Computed values

HSE06 run on zinc-blende indium nitride, -1.2% equibiaxial strain in (001) finished: calculated minimum direct band gap = 0.478 eV; vs observed: unstrained InN (zincblende, F-43m): band gap 0.61 eV (direct)
HSE06 run on Na4OBrI (space group I4mm, tetragonal) finished: formation enthalpy = -1.46 eV per atom
PBEsol run on K2CdBrCl3 (space group Cm) finished: formation enthalpy = -1.59 eV per atom
SevenNet-0 (machine-learned potential) run on NiPtLa2B2N2 (space group P-4m2, tetragonal) finished: elastic modulus C44 = 37.88 GPa, Poisson's ratio (Hill) = 0.380, vL (polycrystal) = 5.032 km s⁻¹, speed of sound (shear waves, polycrystal) = 2.216 km s⁻¹, θD from elastic constants = 310.5 K
mBEEF run on FeB (space group Cmcm), +2.4% biaxial strain in the (001) plane, other dimensions held finished: calculated band gap = 0.00 eV; vs observed: unstrained FeB (Pnma): band gap 0 eV (a metal, no gap)
PBEsol run on In2YbSb2 (space group P-3m1, trigonal), in the YbCd2Sb2 lattice finished: min. optical phonon freq. at Γ (imag. as negative) = 61.78 cm^-1
PBEsol run on Zr3TiO8 (space group P-43m), +1.6% biaxial strain in the (001) plane finished: ε(0) = 32.2
PET-OMat-S (machine-learned potential) run on KCsSe (space group R-3m, rhombohedral) (remark: without LO-TO splitting) finished: highest optical phonon frequency at Γ = 125 cm^-1
rVV10 run on nickel perrhenate (space group P-3m1, trigonal), +1% equibiaxial strain in (0001) finished: min. optical phonon freq. at Γ (imag. as negative) = -29.13 cm^-1
r2SCAN+SOC run on CaZnAgIn (space group F-43m) finished: formation enthalpy = -0.29 eV per atom
HSE06 run on CdZnSr2Ba2 (space group Amm2, orthorhombic) finished: vL (polycrystal) = 2.741 km s⁻¹, speed of sound (shear waves, polycrystal) = 1.658 km s⁻¹, θD from elastic constants = 155.3 K
MACE-MPA-0 (machine-learned potential) run on Rb2AsI5 (space group I4mm, tetragonal) (remark: without LO-TO splitting) finished: highest optical phonon frequency at Γ = 219 cm^-1